MnSn6 (Cmcm) was studied in PBEsol, where its magnetization M equals 0.4 μ_B/atom.
tetragonal MoCoPt₂ (P4/mmm) was studied in r2SCAN, where its magnetization M equals 0.7 μ_B/atom.